DFT results

- hexagonal close-packed Lu(0001)/trigonal ZrTe2(0001): r2SCAN+rVV10 ideal work of separation 1.87 J m⁻², minimum distance across the interface d_min 2.90 angstrom, contact potential -1.47 eV
- Pm-3m BaNbO3(110) on R-3m CaGa2As2(11-20): r2SCAN+rVV10 (remark: this method failed a lab check: work of separation) ideal work of separation 1.17 J m⁻²
- Fe2P-type Pd2Si(0001)/orthorhombic AlInN2(010) [wurtzite (10-10)]: r2SCAN+rVV10 (remark: this method failed a lab check: work of separation) ideal work of separation 2.74 J m⁻²
- body-centered cubic Nb(100)/pyrochlore La2Sn2O7(100): r2SCAN+rVV10 minimum distance across the interface d_min 1.99 angstrom
- body-centered cubic Li(110)/tetragonal Ti3Ge(110), lattice match 4: r2SCAN+rVV10 ideal work of separation 1.55 J m⁻², minimum distance across the interface d_min 2.52 angstrom, contact potential -0.589 eV
- R-3 CaSnO3(0001) on P63/mmc MoS2(0001): r2SCAN+rVV10 with HSE06 band edges valence band offset Ev(CaSnO3) − Ev(MoS2) -0.342 eV, conduction band offset Ec(CaSnO3) − Ec(MoS2) 3.01 eV
- 1L MoS2 in contact with Ta2Se: r2SCAN+rVV10 unrelaxed interfacial cleavage energy 0.361 J m⁻², interfacial spacing 3.27 angstrom, WF of the contact 3.75 eV, VL shift on addition of the two-dimensional layer 0.638 eV
- cubic ZrO2(111)/antifluorite Be2C(111): r2SCAN+rVV10 ideal work of separation 0.664 J m⁻², minimum distance across the interface d_min 1.73 angstrom, interfacial dipole -0.00147 eV
- Fd-3m TiW(111) [bcc (111)] on P63/mmc Ti(0001): r2SCAN+rVV10 ideal work of separation 4.88 J m⁻², minimum distance across the interface d_min 2.49 angstrom, contact potential -0.233 eV
- cubic LaN(100)/cubic SrTiO3(100): r2SCAN+rVV10 ideal work of separation 3.58 J m⁻², minimum distance across the interface d_min 1.97 angstrom, interfacial dipole -2.20 eV
- tetragonal AgYTe2(001)/C-type Lu2O3(100): r2SCAN+rVV10 ideal work of separation 1.60 J m⁻², minimum distance across the interface d_min 2.10 angstrom, interfacial dipole 0.553 eV
- orthorhombic Sb2Se3(100) on top of monoclinic TaON(111): r2SCAN+rVV10 with HSE06 band edges valence band offset Ev(Sb2Se3) − Ev(TaON) 1.47 eV, conduction band offset Ec(Sb2Se3) − Ec(TaON) -0.262 eV
- cubic ZrRh3(100)/cubic BaO(100), lattice match 2: r2SCAN+rVV10 with HSE06 band edges (remark: this method failed a lab check: a barrier's change between two metals on one substrate) Schottky barrier Φn 0.935 eV, Schottky barrier Φp 2.29 eV
- cubic ZrRh3(100)/tetragonal BaCu2O2(001), lattice match 2: r2SCAN+rVV10 (remark: this method failed a lab check: work of separation) ideal work of separation 2.62 J m⁻²
- hexagonal C(0001)/hexagonal WSe2(0001): r2SCAN+rVV10 minimum distance across the interface d_min 3.56 angstrom, interfacial dipole -0.222 eV
- SiC(110) [F-43m]/trigonal BaMg2P2(0001), lattice match 3: r2SCAN+rVV10 ideal work of separation 1.33 J m⁻², minimum distance across the interface d_min 2.05 angstrom, interfacial dipole 2.44 eV
- hexagonal ScAl3C3(0001) on top of orthorhombic LaYO3(110): r2SCAN+rVV10 with HSE06 band edges valence band offset Ev(ScAl3C3) − Ev(LaYO3) 3.95 eV, conduction band offset Ec(ScAl3C3) − Ec(LaYO3) -1.68 eV
- bct In(110)/hexagonal Zn(0001): r2SCAN+rVV10 ideal work of separation 0.920 J m⁻², minimum distance across the interface d_min 2.94 angstrom, contact potential -0.134 eV
- Pm-3m LaB6(111) on P-31m InSiTe3(0001): r2SCAN+rVV10 with HSE06 band edges (remark: this method failed a lab check: a barrier's change between two metals on one substrate) Schottky barrier Φn 0.112 eV, Schottky barrier Φp 0.761 eV
- R-3m CuGaO2(01-12) on F-43m BN(110): r2SCAN+rVV10 with HSE06 band edges valence band offset Ev(CuGaO2) − Ev(BN) 1.86 eV, conduction band offset Ec(CuGaO2) − Ec(BN) -1.49 eV
- tetragonal Mo3B2(110)/hexagonal CrSi2(10-10): r2SCAN+rVV10 minimum distance across the interface d_min 2.07 angstrom
- orthorhombic Bi2SiO5(100) on top of kesterite-type Cu2ZnSnS4(100), lattice match 2: r2SCAN+rVV10 with HSE06 band edges valence band offset Ev(Bi2SiO5) − Ev(Cu2ZnSnS4) -2.09 eV, conduction band offset Ec(Bi2SiO5) − Ec(Cu2ZnSnS4) 0.323 eV
- hexagonal TiSe(10-10)/CsCl-type TbMg(100): r2SCAN+rVV10 ideal work of separation 1.86 J m⁻², minimum distance across the interface d_min 2.70 angstrom, contact potential 1.04 eV
- orthorhombic IrGe(001)/tetragonal Ga2AsP(001) [zincblende (100)]: r2SCAN+rVV10 (remark: this method failed a lab check: work of separation) ideal work of separation 1.90 J m⁻²